interstitial H near the Si(001)/Si2N2O interface, 1.3 Å on the Si side of interface 2, coordinated by 2 Si at charge +1 and by 1 Si at charge -1
functional: DFT-HSE06
remark: one site in one model; this method missed its lab check
U_eff = E(q+1) + E(q−1) − 2E(q) at q = 0: -0.30 eV

pristine Ni(111), ordered monolayer of the amine C6H7N (R-NH2 → RNH2*, R = phenyl), surface density 3.85 molecules per nm², 2 in each cell
functional: optB88-vdW on rev-vdW-DF2 geometries
remark: this kind of calculation missed its lab check; such changes were mostly too negative; noisy by about 0.05 eV
work function difference (coated minus uncoated): -2.19 eV

monoclinic Ga2O3, H_i-N_O complex, O site with 3 Ga ligands, mean bond length 1.87 Å, net spin moment 1 μB when the charge is +1 and 0 μB when it is 0, metastable geometry at charge 0
functional: DFT-HSE06
remark: one charge is never the lowest (negative U); the host also self-traps holes; such values missed their lab check
spectral width of the emission at T = 0 K (h⁺ capture, initial q = 0): 0.55 eV

zinc-blende InP (F-43m), In on P's site, net spin 0 μB at charge +4 and 1 μB at charge +3
functional: DD-r2SCAN
remark: one charge is never the lowest (negative U); one vibration describes it poorly; such values missed their lab check
Huang-Rhys parameter for charge state +4, from the relaxed geometry of charge state +3: 49
energy of the effective phonon mode at charge +4, 1D configuration coordinate for the +4/+3 transition: 11 meV
Huang-Rhys parameter for charge state +3, from the relaxed geometry of charge state +4: 67
energy of the effective phonon mode at charge +3, 1D configuration coordinate for the +4/+3 transition: 8 meV

indium zinc oxide (amorphous, 1 In per 2 Zn), Zn atom (with a share of the trapped electrons; neighbours O at 1.97, 2.01 and 2.43 Å; nearest metal Zn at 2.43 Å; 1.48 Å from the defect) at an O vacancy (charge 0; the missing O was bonded to 1 In and 3 Zn; nearest metals Zn at 1.5 Å, Zn at 1.7 Å, Zn at 1.8 Å, In at 2.8 Å and In at 2.9 Å)
functional: LAK on r2SCAN geometries
remark: such values missed their lab check; a learned potential made the glass
⁶⁷Zn quadrupolar coupling constant C_Q: 31.3 MHz
EFG asymmetry parameter η: 0.72

wurtzite AlN, S_N-Hf_Al complex, charge 0, spin 1, about C3v symmetry, nucleus: Al with 4 N at 1.89 to 1.93 Å, 4.39 Å from the atom with the most spin
functional: PBEsol on HSE06 geometries
remark: the isotropic part lacks core polarization
²⁷Al Fermi contact coupling A_iso: -1.15 MHz
axial part b of the aluminum-27 hyperfine interaction (A∥ = A_iso + 2b): -0.14 MHz

hydroxylated MgO(111), with 13.1 bridging OH per nm², B atom (bonded to 3 Cl, and to O of the surface) of intact adsorbed BCl3, coverage 1.09 per nm²
functional: PBEsol ΔSCF on r2SCAN+rVV10 geometries
remark: not checked against measurements; a bond of the surface opens
shift in B 1s core ionisation energy relative to boron attached to 3 Cl in BCl3 gas: -4.55 eV

indium zinc oxide (amorphous, 1 In per 3 Zn), O atom (bonded to 3 In and 1 Zn; 2.88 Å from the defect) at an O vacancy holding one H (charge -1; as H on metal; the missing O was bonded to 2 In and 2 Zn; nearest metals Zn at 1.9 Å, In at 1.9 Å, Zn at 2.1 Å, In at 2.4 Å and Zn at 2.7 Å)
functional: DFT-r2SCAN
remark: such values missed their lab check; a learned potential made the glass; it may ionize in a larger cell; metals trap two of the electrons, and in HSE06 such forms are almost never as stable as charge +1; the sign means little, as η is near 1
nuclear quadrupole coupling constant C_Q of ¹⁷O: 3.13 MHz
EFG asymmetry parameter η: 0.94

wurtzite GaN, Ir_Ga defect, charge +1, spin 1/2, about Cs symmetry, nucleus: Ga with 4 N at 1.93 to 1.99 Å, 3.19 Å from the atom with the most spin, mean of 2 alike
functional: DFT-HSE06
remark: the isotropic part lacks core polarization
Fermi contact term for ⁶⁹Ga: -12.2 MHz
anisotropic part (A∥ − a_iso)/2 of the ⁶⁹Ga hyperfine interaction: 0.91 MHz

MoSi2 (I4/mmm), free-standing 1.13 nm thick (110) film, 5 atomic layers, with 5.6 Cl atoms/nm² adsorbed in an ordered layer on the top face, 300 K, current along [1-1-1], by projection on atomic spheres
functional: DFT-r2SCAN
fraction of the ballistic conductance carried by the adsorbed Cl atoms: 7.7 %
fraction of the ballistic conductance carried by layer 1 from the top (Mo/Si): 34.5 %
fraction of the ballistic conductance carried by layer 2 from the top (Mo/Si): 5.5 %
fraction of the ballistic conductance carried by layer 3 from the top (Mo/Si): 6.7 %
fraction of the ballistic conductance carried by layer 4 from the top (Mo/Si): 8.6 %
fraction of the ballistic conductance carried by layer 5 from the top (Mo/Si): 37.0 %

reaction Ru(EtCp)2* + H* → Ru(EtCp)* + EtCpH* on Al/Ru-terminated RuAl(110), EtCpH: 1-ethylcyclopentadiene
functional: r2SCAN+rVV10//rev-vdW-DF2
remark: this method puts whole depositions too far uphill; the slab's lower magnetic state isn't used
reaction energy for separately adsorbed reactants and products: -1.43 eV

surface dissociation step CHOH* + * → COH* + H* on Hf/N-terminated HfN(100)
functional: rev-vdW-DF2
remark: not checked against measurements
reaction energy for separately adsorbed reactants and products: 0.38 eV